* non-crystalline GeSe2, reaction Ge-Se + HBr → Ge-Br + H-Se of one molecule with one Ge-Se bond, at one 2.44 Å bond picked for a low product, with the attacked Ge bonded to 2 Se, and the leaving Se to 2 Ge at an angle of 94° to the bond, with the molecule beside it, before it reacts: r2SCAN+rVV10 (remark: a learned potential made the glass) q_Bader(attacked Ge) 0.71 e, Bader effective charge of the departing Se atom -0.53 e, q_Bader(Br of the molecule) -0.32 e, Bader charge q(H) of the transferred atom 0.20 e